triclinic NbSeS3 (P-1, no. 2) by r²SCAN+rVV10 → formation energy -0.7 eV/atom
rhombohedral Cd2CuLuSe4 (R3m, no. 160) by AMSET (r²SCAN's bands fitted to HSE06's, with spin-orbit coupling) → Seebeck coefficient with 10¹⁹ electrons per cm³ at 300 K by AMSET -105 μV/K, conductivity with 10¹⁹ electrons per cm³ at 300 K by AMSET 558 S/cm, mobility of electrons at 300 K by AMSET along the second-best axis 335 cm²/(V s), rate at which polar phonons scatter electrons in the pure crystal at 300 K 33.5 per ps, share of polar phonons in the pure crystal's scattering of electrons at 300 K 96 %